compound	space group	case	functional	remark	result
carbon	Fd-3m, no. 227	substitutional magnesium dopant, charge -2, no free-carrier scattering, 1e20 defects/cm³	r²SCAN + T-matrix and Boltzmann transport	this method missed its lab check on dopants that give free carriers	lattice thermal conductivity κL at 300 K in the mass-only approximation for defect scattering 1210 W/(m·K); κL (300 K, defect IFC perturbation only) 712 W/(m·K)
zinc-blende Ge0.5Si0.5	-	phosphorus replacing silicon, ordered model, charge +1, no free-carrier scattering	r²SCAN + T-matrix and Boltzmann transport	this method missed its lab check on dopants that give free carriers; the real, disordered material conducts heat much less well	phonon thermal conductivity at 300 K and a defect density of 1 × 10¹⁷ cm⁻³ 128 W/(m·K); lattice component of the thermal conductivity at 300 K with 1 × 10¹⁸ defects per cm³ 128 W/(m·K); lattice thermal conductivity at 300 K for a defect concentration of 1 × 10¹⁹ cm⁻³ 126 W/(m·K); κph (T = 300 K, N_def = 1 × 10²⁰ cm⁻³) 116 W/(m·K); κL at 300 K with 1 × 10²¹ defects/cm³ 76.6 W/(m·K)
zinc-blende InP	F-43m	B on In's site, neutral, 1e20 defects/cm³	HSE06 (partly with r²SCAN force constants) + T-matrix and Boltzmann transport	the same calculation in r2SCAN missed its lab check	phonon thermal conductivity at 300 K with mean free paths limited to 20 nm by boundary scattering 3.69 W/(m·K); phonon thermal conductivity at 300 K with mean free paths limited to 100 nm by boundary scattering 8.00 W/(m·K); phonon thermal conductivity at 300 K with mean free paths limited to 1000 nm by boundary scattering 16.6 W/(m·K)
zinc-blende boron nitride	-	interstitial iron, charge +2, no free-carrier scattering	r²SCAN + T-matrix and Boltzmann transport	this method missed its lab check on dopants that give free carriers; the defect's scattering is probably a little low; rough, as it's largely extrapolated to long waves; rough, as a distortion around the defect is nearly unstable	κL at 300 K with 1 × 10²¹ defects/cm³ 52.7 W/(m·K)